Simulation summary

the reaction Ir(EtCp)(cod)* → Ir(cyclo[C(CHCH3)CHCHCHCH])(cod)* + H* on Ir(211) precovered with 7.7 CO per nm² (1.82 nm² cell, cod: 1,5-cyclooctadiene) was studied in rev-vdW-DF2 (remark: this method missed its lab check on clean surfaces' barriers; the clean surface was searched harder than the layer; it binds differently on the clean surface), where its transition-state destabilisation relative to the clean surface, both energies referenced to the gas (positive = less stable) equals 2.34 eV.
the reaction (CH3)2NNH2* → N(CH3)2* + NH2* on Ru(0001) precovered with 1.3 dmpd per nm² (1.59 nm² cell, dmpd: 2,4-dimethylpentadienyl) was studied in optB88-vdW//rev-vdW-DF2 (remark: the same calculation in rev-vdW-DF2 missed its lab check on clean surfaces' barriers; the clean surface's cell may differ in width), where its transition-state destabilisation relative to the clean surface, both energies referenced to the gas (positive = less stable) equals 0.39 eV.